Computed values

Compound & Case & Functional & Remark & Result \\
\hline
addition reaction WOF4 + HCl → W(OH)ClF4 in the gas phase & - & ωB97M-V//ωB97X-D3(BJ) & not checked against measurements & activation enthalpy at 298 K (from separated reactants, singlet path) 82.8 kJ/mol \\
gas-phase reaction SiCl3OC(CH3)(CHC(CH3)(O)) → CH3C(O)CHCCH2 + SiCl3OH & - & ωB97M(2)//PBE0-D3(BJ) & the same calculation in ωB97M-V missed its lab check on main-group barriers & activation enthalpy at 298 K (one step) 310.9 kJ/mol \\
gas-phase reaction RuCp2 + SiCl(OSiH3)3 → RuCpCl + Si(OSiH3)3(cyclo[CHCHCHCHCH]) & second reactant: a molecular model of a chloride; surface modeled: silica & PBE0-D3(BJ)//ωB97X-D3(BJ) & not checked against measurements; the saddle lies below the separated products & activation enthalpy at 298 K (from separated reactants, singlet path) 211.5 kJ/mol \\
gas-phase reaction Ba(OiPr)2 → Ba(OH)(OiPr) + propene & - & CCSD(T)//PBE0-D3(BJ) & not checked against measurements & activation enthalpy at 298 K (one step) 253.9 kJ/mol \\
OsO4 + CO → OsO3 + CO2 (O transfer, gas phase) & - & r²SCAN-D4//ωB97X-D3(BJ) & the same calculation in ωB97M-V missed its lab check on activation energies; spin-contaminated & activation enthalpy at 298 K (from separated reactants, singlet path) 120.3 kJ/mol \\
gas-phase reaction Hf(NEtMe)4 → HfH(NEtMe)3 + MeN=CHMe & - & ωB97M-V//PBE0-D3(BJ) & not checked against measurements; the saddle lies below the separated products & activation enthalpy at 298 K (one step) 160.2 kJ/mol; Gibbs energy of activation at 298 K and 1 bar (one step) 164 kJ/mol; Gibbs energy of activation at 500 K and 1 bar (one step) 165 kJ/mol; Gibbs energy of activation at 700 K and 1 bar (one step) 166 kJ/mol \\
silylation channel of the gas-phase SiH(CH3)3 + Si2H6 reaction leading to CH3SiH(CH3)SiH3 + SiH3CH3 & - & PW6B95-D3(BJ)//ωB97X-D3(BJ) & not checked against measurements & activation enthalpy at 298 K (from separated reactants, singlet path) 324.5 kJ/mol \\
gas-phase reaction PH2(NHtBu) → PH2(NH2) + Me2C=CH2 & - & PBE0-D3(BJ) & not checked against measurements & activation enthalpy at 298 K (one step) 280.1 kJ/mol; activation entropy at 298 K and 1 bar (one step) 15 J/(mol K) \\
gas-phase reaction Ga(NMe2)3 + HF → GaF(NMe2)2 + HNMe2 & - & ωB97M(2)//PBE0-D3(BJ) & not checked against measurements; the reactants first form a complex; the barrier from the reactants' complex may be much higher & activation enthalpy at 298 K (one step, from separated reactants) -42.0 kJ/mol \\
the gas-phase reaction MoO2Br2 + SiF(OSiH3)3 → MoO2BrF + SiBr(OSiH3)3 & second reactant: a molecular model of a fluoride; surface modeled: silica & PBE0-D3(BJ)//ωB97X-D3(BJ) & not checked against measurements & activation enthalpy at 298 K (from separated reactants, singlet path) 105.3 kJ/mol \\
gas-phase reaction IrHF2 → IrF + HF & - & CCSD(T)//PBE0-D3(BJ) & not checked against measurements; the saddle lies below the separated products; the program warned about an electronic state & activation enthalpy at 298 K (one step) 149.6 kJ/mol \\
gas-phase reaction MoH2Cp2 + SiH3OH → MoH(OSiH3)Cp2 + H2 & second reactant: a molecular model of a lone silanol, in its smallest model; surface modeled: silica & ωB97M-V//ωB97X-D3(BJ) & not checked against measurements & activation enthalpy at 298 K (from separated reactants, singlet path) 179.7 kJ/mol \\